r²SCAN run on Ti3N2O in C2/m finished: density of states within about 0.4 eV of the Fermi level = 0.431 states/eV per atom, shear modulus (Hill average) = 155.1 GPa, Young's modulus (Hill average) = 389.4 GPa, Poisson's ratio (Hill average) = 0.255, longitudinal speed of sound in a polycrystal = 9.345 km/s, transverse speed of sound in a polycrystal = 5.360 km/s
GGA-PBEsol run on Hg2Mg5S7 in I-4m2 finished: energy of formation = -1.1 eV/atom
SevenNet-0 (machine-learned potential) run on Sc2V3Rh in R-3m finished: shear modulus (Hill average) = 27.85 GPa, Young's modulus (Hill average) = 77.99 GPa, elastic constant C11 = 156.4 GPa, elastic constant C12 = 106.9 GPa, elastic constant C13 = 115.2 GPa, elastic constant C33 = 195.2 GPa
r²SCAN run on ScTaMoIr in F-43m finished: volume = 16 Å³/atom
HSE run on Ga5SiTe4 in I4/m finished: calculated band gap = 0.0 eV
HSE run on Al4W2Mo3 in P-3m1 finished: calculated band gap = 0.0 eV
GGA-PBEsol run on Fe2Pd6Au in Fmmm, spins ferromagnetic finished: lattice constant a = 3.879 Å, lattice constant b = 11.37 Å, lattice constant c = 11.64 Å, density = 12.25 g/cm³, mean distance to the nearest neighbour = 2.641 Å
PET-OMat-S (machine-learned potential) run on ordered In0.8Ga0.2As in I-4, on the lattice of In4GaP5 finished: elastic constant C44 = 34.76 GPa, Poisson's ratio (Hill average) = 0.369, longitudinal speed of sound in a polycrystal = 4.470 km/s, transverse speed of sound in a polycrystal = 2.033 km/s, elastic Debye temperature = 232.8 K
HSE run on Ba2SiO4 (dibarium silicate) in P21/m, -3.6% biaxial strain in the (100) plane, other dimensions held (remark: doubtful: two programs disagree under PBEsol) finished: energy relative to the unstrained cell = 20.39 meV/atom
r²SCAN run on Pt2SnSi2 in P63/mmc finished: volume = 18 Å³/atom
HSE run on KFeO6I in P312, at 5 GPa finished: calculated band gap = 3.1 eV
PET-MAD-S 1.6 (machine-learned potential) run on BeCu2PbTe4 in I-4 finished: bulk modulus = 46 GPa
GGA-PBEsol run on SnCu2SbBi2 in Cm (remark: without LO-TO splitting) finished: top optical phonon = 166 cm-1
OFR2 run on Rh4Ni3PtGe4 in P-43m finished: density of states within about 0.4 eV of the Fermi level = 0.465 states/eV per atom
MACE-MPA-0+D3(BJ) (machine-learned potential) run on Cu2SiSe3 in Cc, +1.5% biaxial strain in the (010) plane finished: volume = 21 Å³/atom
M06-SX run on Ba5Bi2OSe in P4/mmm finished: calculated band gap = 0.9 eV
r²SCAN run on rhombohedral LaCuO3, +1% uniaxial strain along [11-20] finished: density of states within about 0.2 eV of the Fermi level = 0.249 states/eV per atom, energy relative to the unstrained cell = 0.468 meV/atom, uniaxial stress, positive in tension = 1.373 GPa
r²SCAN run on Nb2Cr3Ru in R-3m finished: density = 8.688 g/cm³, mean distance to the nearest neighbour = 2.579 Å, lattice constant a = 4.847 Å, lattice constant c = 12.48 Å, mean distance from the Nb site to its 16 nearest neighbours = 2.923 Å
r²SCAN run on Co3GaVSe8 in R3m (remark: doubtful: it includes the strain energy of another functional's geometry) finished: energy of formation = -0.5 eV/atom
HSE run on ordered Sr0.5Ca0.5PdAl2Si in C2, -2.4% biaxial strain in the (100) plane (remark: doubtful) finished: energy relative to the unstrained cell = 11.45 meV/atom
GGA-PBEsol run on spinel cobalt ferrite in Fd-3m (remark: doubtful: two programs disagree under PBEsol) finished: net moment = 0.7 μB/atom; vs measured: saturation moment per atom 0.524 μB (spinel, 0 K)
RPA@r2SCAN run on MgB2GeO6 in R-3 finished: energy of formation = -2.5 eV/atom
r²SCAN run on CaMgAg3AuIn2 in R3m, R3m order with 50% unlike pairs (remark: doubtful: it includes the strain energy of another functional's geometry) finished: energy of formation = -0.3 eV/atom
GGA-PBEsol run on ordered Ta0.5Nb0.5CoAg2 in P-4m2 finished: volume = 15 Å³/atom